Simulation summary

When RhCo [R-3m] (under 4 GPa pressure) is calculated with GGA-PBEsol, the net spin moment is 1.03 μB/atom.
When barium nickel tantalate [P-3m1] is calculated with TPSS, the net spin moment is 0.14 μB/atom.
We ran AM05 on LaSnRuTiO6 [F-43m] and found that its net spin moment is 0.07 μB/atom.
We ran r2SCAN meta-GGA on RbAgVF6 [Imma] and found that its net spin moment is 0.11 μB/atom.
As measured, Co0.6Ni0.4 (alloy, Fm-3m) has a saturation moment per atom of 1.33 μB. When Co3Ni2 [C2/m] is calculated with GGA-PBEsol, the net spin moment is 1.23 μB/atom.
When Mn2Pd3Ni3 [P-4m2] is calculated with DFT-LDA, the net spin moment is 1.11 μB/atom.
We ran GGA-PBE on κ-Zr9Mo4Co and found that its net spin moment is 0.00 μB/atom.
When K2SrV2O7 [I4/mmm] is calculated with r2SCAN meta-GGA, the net spin moment is 0.00 μB/atom.
When Ti3Mn3InSb [Amm2] is calculated with GGA-PBEsol (remark: doubtful), the net spin moment is 0.55 μB/atom.
When KCr2TiF11 [C2/m] is calculated with PBE+U, the net spin moment is 0.40 μB/atom.
We ran SCAN on titanium(III) oxyfluoride [R-3m] and found that its net spin moment is 0.33 μB/atom.
When RuCo5 [P2/m] (ε_[010] = -0.5%, uniaxial) is calculated with revPBE, the net spin moment is 1.43 μB/atom.
We ran PBE+U on Fe2MnAsO6 [R3] and found that its net spin moment is 0.60 μB/atom.
We ran HSE06 hybrid DFT on rock-salt TbSe [Fm-3m] and found that its net spin moment is 3.03 μB/atom.
When Ca2CoSn2O7 [P-421m] is calculated with r2SCAN meta-GGA, the net spin moment is 0.00 μB/atom.
When full-Heusler Co2VSi is calculated with GGA-PBE, the net spin moment is 0.74 μB/atom.